Calculated properties

Calculations on VO (I4/mmm) with GGA-PBE (remark: doubtful) yield a density of states N(E) averaged over approximately EF ± 0.4 eV of 0.532 states/eV per atom.